Crystal	Symmetry	System	Method	Remark	Result
PuPd	Pnma	-	PET-OMat-S (machine-learned potential)	-	shear modulus (VRH average) 15.88 GPa; VRH-averaged elastic modulus E 44.39 GPa; polycrystalline Poisson's ratio ν (Hill average) 0.397; polycrystalline longitudinal sound velocity 2.716 km/s; aggregate shear-wave velocity V$_S$ 1.121 km/s; Debye temperature (elastic) 132.8 K
YBr3	Pmmn	-	DFT-PBEsol	doubtful	hole conductivity effective mass (directional harmonic mean) 1.482 m₀
copper zinc silicide (Cu$_2$ZnSi$_2$)	C2/m	(001) plane strained biaxially by +2%, remaining dimensions unchanged	r²SCAN-L	-	D(E) averaged from about 0.2 eV below to about 0.2 eV above E$_F$ 0.317 states/eV per atom
Sn$_2$GePb	I$\bar{4}$2d	-	DFT (LDA)	-	cell volume per atom 32 Å³ per atom